[HSE06 on r2SCAN geometries] amorphous InGaZnO4 of low density (5.24 g/cm³), In atom (bonded to 5 O; 3.63 Å from the defect) at interstitial H (charge -1; as H on metal; nearest metals Zn at 1.7 Å, Zn at 1.8 Å, Ga at 3.3 Å, In at 3.5 Å and In at 3.6 Å) (remark: such values missed their lab check, which had only other elements; a learned potential made the glass; usually not the lowest form at this charge; includes a lasting rearrangement of the glass): C_Q(¹¹⁵In) = -361 MHz